Computed values

MgVSe2 in R-3m, bands: r2scan; constrained RPA (on r²SCAN's bands without spin); cRPA Hubbard U for the frontier d bands 2.3 eV; on-site exchange interaction J of the frontier d bands in the constrained random-phase approximation 0.38 eV; U_cRPA/W for the frontier d states 1.46; interionic electron-transfer cost normalised to the hopping-induced spread of the orbitals 1.99
CaCrO3 in Pnma, bands: r2scan; constrained RPA (on r²SCAN's bands without spin); cRPA Hubbard U for the frontier d bands 2.8 eV; on-site exchange interaction J of the frontier d bands in the constrained random-phase approximation 0.41 eV; U_cRPA/W for the frontier d states 1.32; interionic electron-transfer cost normalised to the hopping-induced spread of the orbitals 0.99